Simulation summary

| Compound | Symmetry | Functional | Remark | Result |
|---|---|---|---|---|
| Cu2GeSe4 | #121 | DFT-r2SCAN | - | unscreened plasma energy of the conduction electrons 3.24 eV; first (lowest) plasmon energy 1.77 eV; spectral width of the transmission window above the plasmon 0.00 eV; solar energy absorption of an opaque layer 56 %; daylight transmittance of a 10 nm film 73 %; spectral extent of optical hyperbolicity 0.00 eV |
| Sc2Y3S7 | #8 | DFT-r2SCAN | - | Fermi-level DOS projected onto Y 4d orbitals (per eV per Y atom) 0.17; Fermi-level DOS projected onto Sc 3d orbitals (per eV per Sc atom) 0.38; Fermi-level DOS projected onto S 3p orbitals (per eV per S atom) 0.020 |
| SnZnMg2F8 | #65 | DFT-r2SCAN | - | elastic constant C11 184 GPa; elastic constant C12 26.1 GPa; elastic constant C13 89.9 GPa; elastic constant C22 168 GPa; elastic constant C23 44.4 GPa; elastic constant C33 160 GPa |
| AgNa5I6 | #12 | r²SCAN+rVV10 | - | formation energy per atom -1.3 eV atom⁻¹ |
| GaZnYLa | #216 | DFT-r2SCAN | - | mean Bader atomic volume of lanthanum 24.4 Å^3; mean Bader atomic volume of yttrium 18.3 Å^3; mean Bader atomic volume of zinc 26.0 Å^3; mean Bader atomic volume of gallium 30.5 Å^3 |
| Li2CaRuCl8 | P-1 | r²SCAN+rVV10 | - | mean Bader atomic volume of lithium 3.7 Å^3; mean Bader atomic volume of calcium 13.4 Å^3; mean Bader atomic volume of ruthenium 12.5 Å^3; mean Bader atomic volume of chlorine 30.6 Å^3 |
| Ag5Sn | C2 | DFT-r2SCAN | metallic, and in good metals electrons carry most of the heat | electronic contribution to the thermal conductivity (WF law, PBEsol, 300 K) 81 W/(m·K); K/μ 4.55; v_l 3.49 km/s; transverse elastic wave velocity v_t 1.44 km/s; v_m 1.63 km/s; characteristic Debye temperature Θ 184 K; minimum lattice thermal conductivity 0.51 W/(m·K) |
| Zn6Au6Hf | #191 | DFT-r2SCAN | metallic, and in good metals electrons carry most of the heat | K/μ 3.10; v_l 3.50 km/s; transverse elastic wave velocity v_t 1.66 km/s; v_m 1.87 km/s; characteristic Debye temperature Θ 221 K; minimum lattice thermal conductivity 0.60 W/(m·K) |